First-principles data

Q: What does ωB97M-V//ωB97X-D3(BJ) give for the gas-phase electron-impact dissociative ionization Pd(OAc)₂ + e⁻ → OAc⁺ (rearranged) + Pd(OAc) + 2e⁻ (remark: not checked against measurements)?
A: The minimum energy thermochemically required for the reaction at 0 K is 11.00 eV.

Q: What does GGA-PBEsol give for a Ge dopant on a C site in β-silicon carbide (q = +2, 2 unpaired spins) (remark: rough, as its electronic state depends on the k-points)?
A: The on-site spring constant k_min of germanium in the most compliant direction is 16.3 eV/Å², the intermediate principal value of the onsite force-constant tensor Φii of the germanium atom is 16.3 eV/Å² and the on-site spring constant k_max of germanium in the direction of greatest stiffness is 23.4 eV/Å².

Q: What does ωB97X-D3(BJ) give for gaseous HNCO (name: isocyanic acid)?
A: The net Hirshfeld charge on the O atom is -0.19 e, the net Hirshfeld charge on the C atom is 0.27 e and the NH group charge (Hirshfeld) is -0.08 e.

Q: What does r2SCAN+rVV10 give for a freestanding (010)-oriented nonpolar Pbcn HfO₂ thin film with a thickness of 5 cation layers (clean slab, indexed to a 4.9 × 5.7 × 5.2 Å bulk cell) (remark: not checked against measurements)?
A: The surface stress component parallel to the 4.90 Å lattice vector (positive = tensile) is 1.08 N/m, the in-plane surface stress normal to the 4.90 Å lattice vector (positive = tensile) is 3.41 N/m and the shear surface stress abs(f12) (axis 1 along the 4.90 Å lattice vector) is 0.03 N/m.

Q: What does PBEsol on r2SCAN+rVV10 geometries give for MgO with the sodium chloride structure ((001) layer biaxially strained by +2%, I4/mmm space group, pseudocubic a axis no longer than b) (remark: not checked against measurements)?
A: The average Born effective charge of Mg along the a axis is 1.98 e, the average Born dynamical charge of Mg along b is 1.98 e, the mean cc component of the Born effective charge tensor of Mg is 1.95 e, the average Born effective charge of O along the a axis is -1.98 e, the average Born dynamical charge of O along b is -1.98 e and the mean cc component of the Born effective charge tensor of O is -1.95 e.

Task: estimate the RPBE + transition-state theory with a kT/h prefactor result for silicon dangling bond with two Si neighbors and one O neighbor, near the interface between Si(001) and Al₂O₃ (0.6 Å into the Si from interface 2, the lower (001) face of Si against Al2O3, total charge 0, reaction: Si• + H2 → Si-H + H) (remark: one path at one site in one model; the released atom ends up bonded, not free; the same calculation in HSE06 missed its lab check).
Answer: decadic logarithm of the forward rate constant in 1/s, corrected for zero-point energy, at 125 °C 4.9 and decadic logarithm of the forward rate constant in 1/s, corrected for zero-point energy, at 400 °C 8.4

Q: What does HSE give for F on O's site next to interstitial H in cubic Y2O3 (space group Ia-3) (in its lowest form at each charge) (remark: the supercell may bias an open shell's anisotropy; not checked against measurements)?
A: The biaxial strain coefficient of the defect formation energy ((001) plane, tensile positive), lowest value over all orientations, charge state -1, Fermi energy at the valence-band edge is -74 meV/%, the upper bound over defect orientations of the formation energy change per unit tensile biaxial strain in the (001) plane, charge -1, Fermi level at VBM is -46 meV/%, the rate of change of the formation energy with uniaxial-stress tensile strain along [110], q = -1, Fermi energy at the valence band edge, lowest value over orientations is -40 meV/% and the maximum strain derivative of the defect formation energy over orientations, uniaxial tension along [110], charge state -1, Fermi level at the VBM is 3 meV/%.

Q: What does r²SCAN give for an O vacancy with added NH near the interface of amorphous HfO2 on amorphous In2O3 (0.6 Å into the amorphous In2O3 from interface 1) (remark: one site in one model; a metastable level in HSE06; the glass itself may hold the carrier; the same calculation in HSE06 missed its lab check)?
A: The defect level (+1/0) above EV of a-In₂O₃ is 0.26 eV.

Q: What does TASK on r2SCAN geometries give for ZnO (P63mc) at a doping level of 2.6×10²¹ cm⁻³ (6.25% substitution of Zn by Sn) (neutral dopants in a periodic supercell, undoped r2SCAN lattice parameters, without SOC) (remark: not checked against measurements)?
A: The ΔEV on doping (host-core aligned) is 0.082 eV, the band-unfolding weight of the VBM state is 75 % and the Sn contribution to the valence band maximum is 0.0 %.

Task: estimate the GGA-PBEsol result for randomly placed Ir vacancies in Al3Ir (space group P63/mmc) (6.2 per 100 lattice sites, or 25% of the Ir sites) (remark: the perfect host distorts too; many defects may have changed form on relaxing).
Answer: electronic density of states at the Fermi energy, N(EF) 0.24 states/(eV atom)

Task: estimate the CCSD(T)//PBE0-D3(BJ) result for the gas-phase reaction SnH3(tBu) → SnH3 + tBu.
Answer: bond dissociation energy at 298 K (as an enthalpy) 254.3 kJ mol⁻¹

Q: What does LAK give for PdAl (space group P213) (r2SCAN structure)?
A: The mean Fermi velocity vF is 6.81 ×10⁵ m/s.

Q: What does r2SCAN+rVV10//rev-vdW-DF2 give for the reaction IrO(Cp)* → Ir(Cp)* + O* on Ir(111) (remark: this method puts whole depositions too far uphill)?
A: The reaction energy with each species adsorbed separately is -0.24 eV.

Q: What does r2SCAN-D4//ωB97X-D3(BJ) give for the gas-phase ion-pair formation e⁻ + V(NH2) → V⁺ + NH2⁻ + e⁻ (remark: not checked against measurements)?
A: The minimum energy thermochemically required for the reaction at 0 K is 9.80 eV.

Task: estimate the harmonic transition-state theory on r2SCAN+rVV10//rev-vdW-DF2 result for the reaction Mo(N(CH3)2)* + H* → Mo* + HN(CH3)2* on Si-terminated Mo3Si(110) (remark: the same calculation in rev-vdW-DF2 missed its lab check on barriers; the saddle is only one stage's, and another may be higher; DFT didn't follow the whole path).
Answer: log10 of the forward rate constant in s⁻¹ at 200 °C, per site at unit coverages -1.9, log10 of the forward rate constant in s⁻¹ at 300 °C, per site at unit coverages 0.9, log10 of the forward rate constant in s⁻¹ at 400 °C, per site at unit coverages 2.9 and log10 of the reverse rate constant in s⁻¹ at 300 °C, per site at unit coverages 4.1

Q: What does r²SCAN give for the W atom at the Σ3 twist boundary on the (110) plane of bcc Mo (one segregated atom for every 0.84 nm² of boundary) (remark: not checked against measurements)?
A: The solute energy at the most stable free-surface site on either side of the fracture, relative to substitutional solution in bulk Mo (negative = segregates) is 0.01 eV.

Q: What does PBEsol (partly with r2SCAN force constants) + T-matrix and Boltzmann transport give for As on P's site in zinc-blende BP (space group F-43m) (neutral) (remark: the same calculation in r2SCAN missed its lab check)?
A: The defect density threshold for 10% suppression of κph at T = 300 K is 2.5e+18 cm^-3 and the defect density threshold for 50% suppression of κph at T = 300 K is 5.6e+19 cm^-3.

Task: estimate the HSE06 on r2SCAN+rVV10 geometries result for a stack of MoSe2, MoSe2 and WSe2 (bottom to top) in AbA BcB CaC stacking (stacking listed bottom to top, anions in uppercase, layers strained to a common in-plane lattice constant) (remark: not checked against measurements).
Answer: calculated bandgap 1.57 eV

Q: What does r2SCAN ΔSCF on r2SCAN+rVV10 geometries give for a surface Al atom (bonded to 3 O, and to N of the adsorbate; 0.4 Å above the adsorbate-free surface's top heavy atom) beside intact adsorbed SiMe3(NHSiMe3) on Al₂O₃(0001) (α phase, clean surface) (at a coverage of 0.73/nm²) (remark: its lab check passed, but had no case like this; its calibration, in a metal, may not carry over)?
A: The Al 2p3/2 XPS binding energy referred to the vacuum level of the surface before adsorption and calibrated to a single measured peak is 78.39 eV.

Task: estimate the B3LYP-D4/C-PCM with no outer waters result for the uncharged aqueous species [Ni(NO₃)(OH)(H₂O)₄] (octahedral, triplet, ligand bound by 1 O; ligand, in any protonation state: nitrate).
Answer: highest normal-mode frequency (harmonic) 3825 1/cm

Q: What does optB88-vdW//r2SCAN+rVV10 give for a full inhibitor layer of (dimethylamino)trimethylsilane (bound by SiMe3(NMe2) → SiC5H14N* + ½ H2) on bare copper(111) (2.7 molecules per nm² in a 1.48 nm² surface cell) (remark: r2SCAN+rVV10 missed its lab check on layers' densities and losses; the full layer is unfavourable at 200 °C and 100 Pa; the full layer's count is a toss-up; this layer may not form)?
A: The average ΔE of reaction per molecule is 0.11 eV and the reaction energy for reinstating the most weakly bound molecule in the layer is 0.13 eV.

Task: estimate the detailed balance with unit sticking on optB88-vdW//rev-vdW-DF2 result for chd adsorbed on Al-terminated Al3Ti(110) (chd: 1,3-cyclohexadiene) (remark: the same calculation in rev-vdW-DF2 missed its lab check on binding energies).
Answer: log10 k_des(200 °C) in s⁻¹ 8.5, log10 k_des(300 °C) in s⁻¹ 9.9 and log10 k_des(400 °C) in s⁻¹ 10.8

Q: What does ωB97M-V//ωB97X-D3(BJ) give for the gas-phase dissociation TeCl(OMe)⁻ → TeCl⁻ + OCH3 (remark: not checked against measurements)?
A: The fragmentation energy at 0 K is 1.79 eV.

Task: estimate the transition-state theory on rev-vdW-DF2//r2SCAN+rVV10 result for the reaction [C2H3O2]* + MoO2Cl2 → Cl* + [C2H3O2]MoO2Cl* at a full inhibitor layer of acetic acid (bound by AcOH → C2H3O2* + ½ H2; 7.4 per nm²) on bare tungsten(110) (1.48 nm² periodic slab, gas held at 10 Pa) (remark: not checked against measurements; an unconfirmed saddle; the adsorbed precursor is ionized, so this holds only at about one per cell; with estimated vibrations).
Answer: log10 of the forward rate constant from the adsorbed state (s⁻¹) at 400 °C -5.0

Q: What does transition-state theory on ωB97M-V//r2SCAN+rVV10 give for the reaction C6H11O* + H2O → C6H12O + OH* at a full inhibitor layer of 3-hexyne (bound by hexyne + H* → C6H11*; 2.7 per nm²) on non-crystalline TiO₂ with 4.1 surface OH groups per square nanometer (1.46 nm² periodic slab, gas held at 10 Pa) (remark: r2SCAN+rVV10 missed its lab check on layers' densities and losses; one patch of a glass that a learned potential made)?
A: The Arrhenius activation energy of the reaction from the adsorbed state at 250 °C is 0.89 eV, the log10 of the forward rate constant from the adsorbed state (s⁻¹) at 250 °C is 3.6, the log10 of the back-reaction rate constant in s⁻¹ at 250 °C is 9.7, the activation energy from the local Arrhenius slope for gaseous product desorption at 250 °C is 0.60 eV, the log10 k_des (k_des in s⁻¹) for the gaseous product at 250 °C is 12.0 and the log10 γ (γ = reaction probability per collision) at 250 °C is -5.6.

Q: What does scalar-relativistic r2SCAN give for the isolated neutral Mo–Pt diatomic system (Φ = V/VC, with VC the bare-nucleus Coulomb repulsion, lowest electronic state found) (remark: not checked against measurements)?
A: The screening function χ at an internuclear separation of 0.35 Å is 0.0810, the screening function χ at an internuclear separation of 0.4 Å is 0.0636, the screening function χ at an internuclear separation of 0.45 Å is 0.0498, the screening function χ at an internuclear separation of 0.5 Å is 0.0392, the screening function χ at an internuclear separation of 0.6 Å is 0.0255 and the screening function χ at an internuclear separation of 0.7 Å is 0.0172.

Task: estimate the r2SCAN+rVV10 result for (Pb, F)-codoped TiO₂ in the α-PbO₂ structure (1 Pb_Ti + 2 F_O in 8 f.u.) (most stable configuration found, fully relaxed cell) (remark: this method missed its lab check; the α-PbO2-type cell is partly reconstructed; functionals give different forms of the α-PbO2-type cell; these methods wrongly put other TiO2 phases below rutile; the α-PbO2-type cell's phonons weren't tested).
Answer: E − E_rutile -11.4 meV per formula unit

Task: estimate the r2SCAN+rVV10 result for one Ga atom on free-standing monolayer h-BN with a six-atom hole (one ring) whose 6 rim atoms each carry one H (at its deepest site).
Answer: out-of-plane distance from the centre plane of the sheet 2.17 Å, net Bader charge of Ga 0.26 e, Hirshfeld spin population of Ga, N↑ − N↓ 0.53 Bohr magnetons, total magnetic moment 1 Bohr magnetons, closest Ga–N distance 2.49 Å and closest Ga–B distance 2.50 Å

Q: What does r2SCAN with semicore states give for an O atom (bonded to 1 In and 2 Ga at 1.82 to 2.13 Å) in amorphous In-Ga-Zn oxide (In:Ga:Zn = 1:2:1) (defect-free, quenched sample 2) (remark: such values missed their lab check; a learned potential made the glass)?
A: The electric quadrupole coupling constant C_Q of the O-17 nucleus is 4.85 MHz.

Q: What does ωB97X-D3(BJ) give for the gas-phase silylation Ru(EtCp)(dmpd) + SiH4 → Ru(SiH3)(dmpd) + EtCpH (EtCpH: 1-ethylcyclopentadiene, dmpd: 2,4-dimethylpentadienyl)?
A: The length of the reacting Ru–C bond in the first reactant is 2.18 Å, the MBO(Ru–C) for the reacting bond in the first reactant is 2.23, the Ru Hirshfeld charge (first reactant) is 0.34 e, the H–Si interatomic distance for the bond undergoing reaction in the second reactant is 1.48 Å and the Mayer's bond order for the reacting hydrogen-silicon bond in the second-listed reactant is 0.96.

Q: What does HSE give for Ta on In's site in bixbyite In2O3 (space group Ia-3) (on the 24d site with 6 O neighbours at a mean 2.19 Å, with the pure elements as reservoirs) (remark: a hybrid suits this metal reservoir poorly; not checked against measurements)?
A: The formation energy with the Fermi level at midgap is -6.50 eV, the preferred defect charge q with the electron chemical potential at mid-gap is 2 e and the E_f(q = +2, EF = E_VBM) is -9.11 eV.

Task: estimate the DD-PBE0 result for substitutional N on the O site in amorphous Ga-Zn-O (Ga:Zn = 1:5) (O site originally coordinated by Ga (1.87 Å) and three Zn (2.02, 2.03, 2.12 Å), EF at the CBM, referenced to ½N₂ and ½O₂) (remark: a learned potential made the glass; not checked against measurements, and a related check on crystals missed; a single hole may be bound too weakly; one site in one model).
Answer: charged-state formation energy (q = 0) 4.80 eV